Computed values

- B2Al2NP3 in C2: r²SCAN hole effective mass (harmonic mean over directions) 0.328 m_0
- BeZn2Se2Te in P3m1: LAK volume per atom 23.6 Å^3/atom